Calculated properties

With revTPSS, we obtain for VRh (Cmmm) a density of states within about 0.2 eV of the Fermi level of 0.721 states/eV per atom and a mean Fermi velocity of 2.791 10⁵ m/s.